Computed values

compound, space group, system, theory, remark, result
Fe5Co6Ga, Immm, -, PBEsol, -, bulk modulus B 213 GPa
NbCo4Ni intermetallic, F-43m, "W_Nb defect, 1 in 4", HSE06, -, electronic density of states near the Fermi level (within about 0.4 eV) 0.402 states/eV per atom; degree of spin polarisation around E_F -34.79 %; net μ_spin per cell 26.94 μB; max. atomic spin moment m_s 2.076 μB
Zr3Au intermetallic, P4/mmm, "(110) face, 9.0 Å film", PBEsol, -, surface energy γ 1.78 J m-2
Pd5Ag4 intermetallic, I4/mmm, "Ag_Pd⁰ defect (next to 6 Ag and 6 Pd), 27-atom cell, Ag-rich", PET-OMat-S (machine-learned potential), -, formation enthalpy -0.17 eV
WMoS3Te, Cm, "sheet, 1 layer", rev-vdW-DF2, -, cleavage energy E_cl 0.38 J m-2
Pt2Ni3Si2, C2/m, -, r2SCAN, -, bulk modulus B 224 GPa
MgLaNO, Pca21, -, r²SCAN+D3(BJ)-ATM, -, formation energy from the elements -2.20 eV atom⁻¹
Ag2ZnSiTe4, I-4, -, PBEsol, -, G_VRH 18.06 GPa; VRH-averaged elastic modulus E 48.44 GPa; C11 67.88 GPa; C12 42.86 GPa
Ta5Rh4Pd intermetallic, P4/mmm, "(101) face, 8.4 Å film", PBEsol, -, surface energy γ 2.90 J m-2
zinc-blende CdTe, -, "Zr_Cd defect, 1 in 16", PBEsol, "doubtful: the moment doesn't fit the electron count, so bands are partly filled on this k-mesh", net μ_spin per cell 1.75 μB; max. atomic spin moment m_s 0.824 μB
CdHg2STe2, Cm, -, r2SCAN, -, a-axis lattice constant 7.736 Å; unit-cell edge length b 13.45 Å; unit cell dimension c 7.345 Å
radium silver tin selenide RaAg2SnSe4, I222, "V_Ra⁰ defect, 32-atom cell, from the pure elements", HSE06, doubtful: it includes the strain energy of another functional's geometry, formation enthalpy 6.56 eV